We ran r2SCAN+rVV10 shifted to the HSE06 gap on C2H30MgO18S2 (space group R-3) and found that its long-wavelength index of refraction is 1.44, its high-frequency dielectric constant is 2.08, its refractive index at a wavelength of 589 nm is 1.45, its long-wavelength Δn is 0.003, its 589 nm birefringence is 0.003 and its Abbe number V$_d$ is 81.

We ran r2SCAN shifted to the HSE06 gap on δ-Er$_2$S$_3$ and found that its long-wavelength index of refraction is 2.44, its high-frequency dielectric constant is 5.97, its refractive index at a wavelength of 589 nm is 2.58, its long-wavelength Δn is 0.031, its 589 nm birefringence is 0.046 and its direct absorption onset at α = 1 μm⁻¹ is 3.08 eV.

We ran r2SCAN+U shifted to the HSE06 gap on monoclinic O8 Sr1 V4 (space group C2/m, no. 12) and found that its long-wavelength index of refraction is 2.25, its high-frequency dielectric constant is 5.08, its refractive index at a wavelength of 589 nm is 2.50, its long-wavelength Δn is 0.627, its 589 nm birefringence is 1.437 and its direct absorption onset at α = 1 μm⁻¹ is 1.75 eV.

When orthorhombic Cr1 H1 O8 Se3 (space group Pnma, no. 62) is calculated with r2SCAN+U shifted to the HSE06 gap, the long-wavelength index of refraction is 1.82, the high-frequency dielectric constant is 3.31, the refractive index at a wavelength of 589 nm is 1.85, the long-wavelength Δn is 0.096, the 589 nm birefringence is 0.106 and the Abbe number V$_d$ is 34.

We ran r2SCAN+rVV10 shifted to the HSE06 gap on KNaRuBr6 (space group P312) and found that its long-wavelength index of refraction is 2.02, its high-frequency dielectric constant is 4.10, its refractive index at a wavelength of 589 nm is 2.32, its long-wavelength Δn is 0.028, its 589 nm birefringence is 0.091 and its direct absorption onset at α = 1 μm⁻¹ is 1.67 eV.

When RbPuS4 (space group P4/nbm) is calculated with r2SCAN shifted to the HSE06 gap, the long-wavelength index of refraction is 2.34, the high-frequency dielectric constant is 5.45, the refractive index at a wavelength of 589 nm is 2.80, the long-wavelength Δn is 0.434, the 589 nm birefringence is 1.116 and the direct absorption onset at α = 1 μm⁻¹ is 2.18 eV.

We ran r2SCAN+rVV10 shifted to the HSE06 gap on rhombohedral I1 Li1 Se1 Sr1 (space group R$\bar{3}$m, no. 166) and found that its long-wavelength index of refraction is 2.02, its high-frequency dielectric constant is 4.10, its refractive index at a wavelength of 589 nm is 2.10, its long-wavelength Δn is 0.003, its 589 nm birefringence is 0.002 and its Abbe number V$_d$ is 19.

We ran r2SCAN shifted to the HSE06 gap on Ca2LaBiO6 (space group P21/c) and found that its long-wavelength index of refraction is 2.00, its high-frequency dielectric constant is 4.00, its refractive index at a wavelength of 589 nm is 2.06, its long-wavelength Δn is 0.049, its 589 nm birefringence is 0.054 and its Abbe number V$_d$ is 24.

When orthorhombic Eu1 K2 O15 Ta5 (space group Pbam, no. 55) is calculated with r2SCAN shifted to the HSE06 gap, the long-wavelength index of refraction is 2.04, the high-frequency dielectric constant is 4.18, the refractive index at a wavelength of 589 nm is 2.12, the long-wavelength Δn is 0.036, the 589 nm birefringence is 0.055 and the direct absorption onset at α = 1 μm⁻¹ is 2.48 eV.

We ran r2SCAN shifted to the HSE06 gap on cubic Ba2 O6 Sr1 U1 (space group Fm$\bar{3}$m, no. 225) and found that its long-wavelength index of refraction is 1.92, its high-frequency dielectric constant is 3.67, its refractive index at a wavelength of 589 nm is 1.95, its Abbe number V$_d$ is 38, its direct absorption onset at α = 1 μm⁻¹ is 4.99 eV and its calculated E$_{onset}$ − E$_g$ is 0.76 eV.

We ran r2SCAN+rVV10 shifted to the HSE06 gap on K3Ca2PaS6 (space group C2/m) and found that its long-wavelength index of refraction is 2.08, its high-frequency dielectric constant is 4.32, its refractive index at a wavelength of 589 nm is 2.17, its long-wavelength Δn is 0.065, its 589 nm birefringence is 0.082 and its Abbe number V$_d$ is 16.

We ran r2SCAN+rVV10 shifted to the HSE06 gap on Cs2KAlSb2 (space group Ibam) and found that its long-wavelength index of refraction is 2.62, its high-frequency dielectric constant is 6.86, its refractive index at a wavelength of 589 nm is 3.31, its long-wavelength Δn is 0.143, its 589 nm birefringence is 0.168 and its direct absorption onset at α = 1 μm⁻¹ is 1.96 eV.